DFT results

| Compound | Space group | System | Method | Remark | Result | observed |
|---|---|---|---|---|---|---|
| GaO₆OsSr₂ | R3̄m | - | r²SCAN+rVV10 | - | formation enthalpy -2.35 eV/atom | - |
| Mn2Fe2RhZn | P4/nmm | - | DFT (r2SCAN) | - | maximum on-site magnetic moment 3.80 μB; volume magnetization μ0M 0.00 T; unsigned degree of spin polarisation at EF 0.0 %; energy gain of the FM state over the most stable alternative spin configuration -139 meV per magnetic atom | - |
| F₆PbRbSb | Imm2 | - | r²SCAN+rVV10 | - | ρ_calc 5.71 g/cm³; energy relative to competing phases 109 meV/atom; atomization energy per atom 3.94 eV/atom | - |
| Cs₂FMnP | P4/nmm | - | DFT (r2SCAN) | - | ρ_calc 4.46 g/cm³; energy relative to competing phases 10 meV/atom; atomization energy per atom 3.30 eV/atom | - |
| Li₄MgNiSn₂ | Pmm2 | - | DFT (r2SCAN) | - | net magnetization 0.00 Bohr magnetons per atom | - |
| AgLaPb | F4̄3m | - | DFT-PBE | - | formation enthalpy -0.47 eV/atom | - |
| CsNbI6 | C2/c | gap: HSE06, wavelength: 589, thickness: 500 | r²SCAN+rVV10 with independent particles and HSE06's gap, where absorption reaches 1 per μm | - | photon energy at α = 1 × 10⁴ cm⁻¹ 1.25 eV | - |
| B₂ReW₃ | Fmm2 | spin polarization neglected | DFT (r2SCAN) | - | formation enthalpy -0.26 eV/atom | - |
| N₂NaV | I4̄2d | - | DFT (r2SCAN) | - | lowest optical phonon frequency at Γ 129 cm⁻¹; maximum phonon frequency ω_max at the Gamma point (no NAC) 970 cm⁻¹ | - |
| Pt₃S₃SeTl₂ | Cm | - | r²SCAN+rVV10 | - | shear modulus G 16 GPa; E-modulus 44 GPa | - |
| OsTa | P4/mmm | - | DFT (r2SCAN) | - | shear modulus G 106 GPa; E-modulus 285 GPa | - |
| NdSiTe₃ | R3̄ | - | DFT-PBE | 4f levels left out | computed smallest direct band-gap energy Eg,dir 1.04 eV | - |
| cadmium aluminum selenide (CdAl₂Se₄) | Amm2 | - | HSEsol | - | formation enthalpy -0.89 eV/atom | - |
| NaNO3 | Cmcm | - | DFT (r2SCAN) | - | ρ_calc 1.87 g/cm³; energy relative to competing phases 68 meV/atom; atomization energy per atom 3.81 eV/atom | NaNO3 (R-3c): cohesive energy 1795.4 kJ/mol (enthalpy of atomisation at 298 K); NaNO3 (soda-niter, R-3c): density 2.261 g/cm³ |
| NaTlTa2O6 | R-3 | - | DFT (r2SCAN) | - | bulk elastic modulus 43 GPa | - |
| TiRh6B3 | P63mc | - | DFT (r2SCAN) | - | volume per atom 11.8 Å³/atom | - |
| C | Fmmm | - | r²SCAN+D3 | - | net magnetization 0.00 Bohr magnetons per atom | - |
| CaSiF6 | R-3 | - | hybrid DFT (HSE06) | - | computed smallest direct band-gap energy Eg,dir 9.73 eV; ρ_calc 2.50 g/cm³ | CaSiF6 (phase not stated): density 2.66 g/cm³ (291 K) |
| Hg₂O₆RhTa | R3 | - | DFT (r2SCAN) | - | formation enthalpy -1.38 eV/atom | - |
| AsGeSb₃Te₄ | P3m1 | - | r²SCAN+rVV10 | - | computed band gap 0.00 eV | - |
| KAuBr2 | Pnma | - | r²SCAN+rVV10 | - | ρ_calc 5.41 g/cm³; energy relative to competing phases 60 meV/atom; atomization energy per atom 2.95 eV/atom | - |
| palmierite-type barium orthovanadate | - | - | DFT (r2SCAN) | - | ρ_calc 5.16 g/cm³; energy relative to competing phases -141 meV/atom; atomization energy per atom 6.08 eV/atom | density 5.2 g/cm³ (Sr3(PO4)2 type, single crystal, X-ray density, X-ray diffraction) |
| NaS₂Tl | I4/mcm | - | DFT (r2SCAN) | - | volume per atom 23.3 Å³/atom | - |
| CsZn4P3 | R-3m | - | r²SCAN+rVV10 | - | formation enthalpy -0.38 eV/atom | - |